the reaction Si(CH3)2(OH)* → Si(CH3)(OH)* + CH3* on Ru(0001)
functional: rev-vdW-DF2
remark: not checked against measurements
reaction energy for separately adsorbed reactants and products: -0.41 eV

carbon-depositing step CC(O)CHC(C)O* → CC(O)CHCO* + C* on the (111) face of molybdenum
functional: RPBE//rev-vdW-DF2
remark: not checked against measurements
reaction energy for separately adsorbed reactants and products: -0.33 eV